Computed values

When a surface Ru atom (bonded to 9 Ru, and to S of the adsorbate; 0.1 Å above the adsorbate-free surface's top heavy atom; one of 3 alike) beside adsorbed atomic S on bare Ru(0001) (coverage 0.99 per nm²) is calculated with PBEsol ΔSCF on r2SCAN+rVV10 geometries, the Ru 3d5/2 XPS peak position on a Fermi-referenced binding-energy scale calibrated with one measured line is 279.74 eV and the EB(Ru 3d5/2) − EB(substrate Ru 3d5/2) is -0.25 eV.
We ran PBEsol ΔSCF on r2SCAN+rVV10 geometries on a surface Ru atom (bonded to 6 Al and 4 Ru, and to 2 C of the adsorbate; 0.1 Å above the adsorbate-free surface's top heavy atom; one of 2 alike) beside intact adsorbed HfCp(NMe2)3 on bare RuAl(110) surface (adsorption density 1.00 nm⁻²) (remark: its lab check passed, but had no case like this; partly dissociated, with a bond stretched by over 18%; its calibration, in a metal, may not carry over; at best metastable, as a reacted form is lower) and found that its Ru 3d5/2 XPS peak position on a Fermi-referenced binding-energy scale calibrated with one measured line is 278.91 eV.